Q: What does rev-vdW-DF2 give for intermetallic Hf<sub>4</sub>AgZnAl<sub>6</sub> (space group C2/m, #12) (+1.5% shear strain between [010] and [100])?
A: The density of states within about 0.4 eV of the Fermi level is 0.543 states/eV per atom, the energy relative to the unstrained cell is 0.995 meV/atom and the shear stress is 1.232 GPa.

Task: estimate the DFT-LDA result for Si<sub>2</sub>GeSn (space group Cm, #8) (-3.6% uniaxial strain along [100]).
Answer: density of states within about 0.4 eV of the Fermi level 0.134 states/eV per atom, energy relative to the unstrained cell 11.74 meV/atom and uniaxial stress, positive in tension -4.412 GPa